Calculated properties

r2SCAN meta-GGA run on ZrTaC2 in P3m1, neutral C vacancy (site 3 of 6), 36-atom cell finished: near-Fermi-level density of states (DOS, window half-width ≈ 0.4 eV) = 0.227 states/eV per atom
WC run on Al5W in P6322, #182, Fe-on-W substitution (FeW), substituted fraction x = 1/6 finished: near-Fermi-level density of states (DOS, window half-width ≈ 0.4 eV) = 0.245 states/eV per atom
TM run on Co4Fe2NiRu3 in Pm, #6 finished: near-Fermi-level density of states (DOS, window half-width ≈ 0.4 eV) = 1.186 states/eV per atom, spin polarization near the Fermi level = -5.35 %, highest spin moment of any atom = 2.597 μ_B
DFT-LDA run on Au3Al2 in Pnma finished: near-Fermi-level density of states (DOS, window half-width ≈ 0.4 eV) = 0.234 states/eV per atom
r2SCAN meta-GGA run on AgCa2Ge3Zn4 in P-4m2, #115, neutral Ag on the Zn site (AgZn) (site 3 of 3), supercell of 30 atoms finished: near-Fermi-level density of states (DOS, window half-width ≈ 0.4 eV) = 0.260 states/eV per atom
DFT-LDA run on CuNiSb2Sr2 in P-6m2, #187, neutral Ni vacancy (VNi), supercell of 24 atoms (remark: doubtful) finished: near-Fermi-level density of states (DOS, window half-width ≈ 0.4 eV) = 0.449 states/eV per atom
HSE06 hybrid DFT run on IrLaSr in P3m1, #156, Gd-on-La substitution (GdLa), substituted fraction x = 1/9 finished: near-Fermi-level density of states (DOS, window half-width ≈ 0.4 eV) = 0.415 states/eV per atom, spin polarization near the Fermi level = 1.94 %, total spin moment ms of the cell = 7.238 μ_B, highest spin moment of any atom = 7.061 μ_B
DFT (PBEsol) run on Cd3MnS2Se2 in C2/m, #12 finished: near-Fermi-level density of states (DOS, window half-width ≈ 0.4 eV) = 0.193 states/eV per atom, spin polarization near the Fermi level = 53.98 %, highest spin moment of any atom = 4.173 μ_B
DFT-LDA run on URu2Si2 in C2/m, Zr substituting for U, 1 in 6 finished: near-Fermi-level density of states (DOS, window half-width ≈ 0.4 eV) = 1.246 states/eV per atom, spin polarization near the Fermi level = 10.08 %, total spin moment ms of the cell = 1.289 μ_B, highest spin moment of any atom = 1.404 μ_B
DFT (PBEsol) run on Co3La7Y in P3, #143, neutral La vacancy (VLa) (site 2 of 3), supercell of 33 atoms finished: near-Fermi-level density of states (DOS, window half-width ≈ 0.4 eV) = 1.159 states/eV per atom
SCAN run on iron disilicide in P4/mmm, #123, Ru-on-Si substitution (RuSi), substituted fraction x = 1/16 finished: near-Fermi-level density of states (DOS, window half-width ≈ 0.4 eV) = 0.344 states/eV per atom
optB88-vdW run on AlFeMnV in F-43m, #216, Ge-on-Al substitution (Ge_Al), substituted fraction x = 1/8 finished: near-Fermi-level density of states (DOS, window half-width ≈ 0.4 eV) = 0.812 states/eV per atom, spin polarization near the Fermi level = -49.37 %, total spin moment ms of the cell = 6.686 μ_B, highest spin moment of any atom = 0.704 μ_B